First-principles data

formula	case	functional	remark	initial-state ΔBE(O 1s) vs. the O mean in the defect-free film [eV]	initial-state contribution to the O 1s binding energy shift, referenced to the same atom with no defect present [eV]
low-density non-crystalline InGaZnO4 (mass density 5.53 g/cm³)	O atom (bonded to 2 In and 2 Zn; 2.81 Å from the defect) at an O vacancy holding one H (charge -1; as H on metal; the missing O was bonded to 1 Ga and 2 Zn; nearest metals Ga at 1.8 Å, Zn at 2.1 Å, Zn at 2.6 Å, In at 2.9 Å and Ga at 3.1 Å)	r2SCAN	not checked against measurements; a learned potential made the glass; the structure isn't a minimum in HSE06; it may ionize in a larger cell; metals trap two of the electrons, and in HSE06 such forms are almost never as stable as charge +1; includes a lasting rearrangement of the glass; without the cell's charged background, about 0.2 eV higher per unit of positive charge; with the core hole its sign may differ	0.54	0.02